Task: estimate the r²SCAN result for tetragonal ordered Hg<sub>0.5</sub>Zn<sub>0.5</sub>SiAs<sub>2</sub> [I-4].
Answer: ρ 5.69 g/cm³ and cohesive energy 3.00 eV atom⁻¹

Q: What does r2SCAN+rVV10 give for monoclinic Sr<sub>2</sub>PaP<sub>3</sub> [C2/m]?
A: The ρ is 5.19 g/cm³, the decomposition energy (negative if stable) is -123 meV/atom and the cohesive energy is 5.01 eV atom⁻¹.